At the r2SCAN-D4//ωB97X-D3(BJ) level, PdH(g) + e⁻ → Pd⁻(g) + H(g) (remark: not checked against measurements) shows a 0 K thermochemical limit for the reaction of 1.86 eV.